* the reaction MoOF4* + Si(CH3)3* → MoOF3* + SiF(CH3)3* on Mo(110): RPBE//rev-vdW-DF2 (remark: this method puts whole depositions too far uphill) reaction energy (each species adsorbed separately) -0.85 eV
* bare Ru(0001), reaction HfCl4 → HfCl3* + Cl* at a full inhibitor layer of methanesulfonic acid (bound by MeSO3H → CH3SO3* + ½ H2; 5.7 per nm²), less one molecule per cell,, 1.57 nm² cell: optB88-vdW//r2SCAN+rVV10 (remark: not checked against measurements; a product has no bond to the surface, and might desorb; includes a rearrangement of the surface; the inhibitors move aside, over an unknown barrier) reaction energy (from the separated reactants to the adsorbed products) -1.37 eV